Computed values

At the PBEsol level, Rb2CaZn2Se3S [Cm] shows a formation enthalpy of -1.20 eV atom⁻¹.

At the HSE06 level, Ge2Sn2Se3Te [Amm2] (remark: doubtful: it includes the strain energy of another functional's geometry) shows a formation enthalpy of -0.19 eV atom⁻¹.

According to HSE06, Pt2YBaP2 [P-3m1] (remark: doubtful: it includes the strain energy of another functional's geometry) has a formation enthalpy of -1.39 eV atom⁻¹.

According to MS-B86bl, Ga3RuCa2 [P6_3/mmc] (remark: doubtful: it includes the strain energy of another functional's geometry) has a formation enthalpy of -0.44 eV atom⁻¹.

According to vdW-DF, Hf3Ti5Co4Au4 [Cm] (remark: doubtful: it includes the strain energy of another functional's geometry) has a formation enthalpy of -0.33 eV atom⁻¹.

According to MACE-MPA-0 (machine-learned potential), Ni7Fe5 [C2/m] has a formation enthalpy of -0.04 eV atom⁻¹.

According to r2SCAN, LaCaSr2Te4 [P2/m] has a formation enthalpy of -1.93 eV atom⁻¹.

At the BEEF-vdW level, CoTiGe [Pnma] (remark: doubtful: it includes the strain energy of another functional's geometry) shows a formation enthalpy of -0.55 eV atom⁻¹.

At the r2SCAN level, Ca3Ga2O6 [I4/mmm] shows a formation enthalpy of -2.68 eV atom⁻¹.

According to PET-OMat-S (machine-learned potential), CuPtCeLaMg4 [Amm2] has a formation enthalpy of -0.40 eV atom⁻¹.

According to BEEF-vdW, ScClI2 [C2/m] (remark: doubtful: it includes the strain energy of another functional's geometry) has a formation enthalpy of -1.73 eV atom⁻¹.

At the PET-MAD-S 1.6+D3(BJ) (machine-learned potential) level, In4TeS3 [Pm] shows a formation enthalpy of -0.65 eV atom⁻¹.

According to MACE-MPA-0 (machine-learned potential), CdZnO4 [P2_1/c] has a formation enthalpy of -0.78 eV atom⁻¹.

According to PBEsol, Pd5YMgAsP [P4mm] has a formation enthalpy of -0.83 eV atom⁻¹.

According to LDA, Zn4Pt2Ba [P4_2/mnm] (remark: doubtful: it includes the strain energy of another functional's geometry) has a formation enthalpy of -0.49 eV atom⁻¹.

At the HSE06 level, SrMgZn [P-6m2] (remark: doubtful: it includes the strain energy of another functional's geometry) shows a formation enthalpy of -0.07 eV atom⁻¹.